DD-RSH-CAM gives tungsten in an interstitial position (W_i) in 4H-SiC a distance from the W atom to its nearest neighbour, C (charge +4) of 1.85 Å, a distance from the W atom to its nearest neighbour, C (charge +3) of 1.98 Å, a distance from the W atom to its nearest neighbour, C (charge +2) of 2.08 Å, a distance from the W atom to its nearest neighbour, C (charge +1) of 2.19 Å and a distance from the W atom to its nearest neighbour, C (charge 0) of 2.20 Å.

HSE06 predicts that tungsten in an interstitial position (W_i) in B4C in Cm has a distance from the W atom to its nearest neighbour, C (charge +2) of 1.92 Å, a distance from the W atom to its nearest neighbour, B (charge +1) of 1.97 Å, a distance from the W atom to its nearest neighbour, B (charge 0) of 1.97 Å, a distance from the W atom to its nearest neighbour, B (charge -1) of 1.98 Å, a distance from the W atom to its nearest neighbour, B (charge -2) of 2.00 Å and a distance from the W atom to its nearest neighbour, B (charge -3) of 1.98 Å.